Calculated properties

r2SCAN+SOC run on TaMgGe(100) surface (P4/nmm), 11.9 Å film finished: surface energy = 1.76 J/m²
HSE06 run on alpha-quartz germanium(IV) oxide(10-11) surface (P3121), 3.4 Å film finished: surface energy = 1.33 J/m²
MEAM (force field) run on Pd5Fe(010) surface (Cmmm), 11.4 Å film finished: surface energy = 1.78 J/m²
HSE06 run on InZnZr4(100) surface (C2/m), 14.6 Å film (remark: doubtful: it includes the strain energy of another functional's geometry) finished: surface energy = 2.27 J/m²
optB88-vdW run on PdTa2(100) surface (Fmmm), 12.7 Å film (remark: doubtful: it includes the strain energy of another functional's geometry) finished: surface energy = 2.68 J/m²
PBEsol run on GaAu2Y3(110) surface (P4/mmm), 10.0 Å film finished: surface energy = 1.13 J/m²
PET-MAD-S 1.6 (machine-learned potential) run on Ga5ZnLa6(001) surface (Immm), 7.9 Å film finished: surface energy = 0.87 J/m²
HSE06 run on Sc2Te(100) surface (C2/m), 22.5 Å film (remark: doubtful: it includes the strain energy of another functional's geometry) finished: surface energy = 0.60 J/m²
SG4 run on Al2Cu4AgNi(11-20) surface (R3m), 6.2 Å film (remark: doubtful: it includes the strain energy of another functional's geometry) finished: surface energy = 1.60 J/m²
r²SCAN run on stannite copper iron tin sulphide(100) surface, 8.1 Å film (remark: not the ground state) finished: surface energy = 0.83 J/m²
r²SCAN run on Tl2Se5(110) surface (C2/m), 12.3 Å film finished: surface energy = 0.14 J/m²
WC run on scandium monogermanide(001) surface (Pnma), 10.8 Å film (remark: doubtful: it includes the strain energy of another functional's geometry) finished: surface energy = 1.83 J/m²